At the r²SCAN level, orthorhombic K₅NbO₅ in No. 57 shows a D_calc of 2.74 g/cm³, a decomposition energy ΔEd (compound minus competing phases) of 9 meV atom⁻¹ and an atomisation energy per atom of 4.33 eV/atom.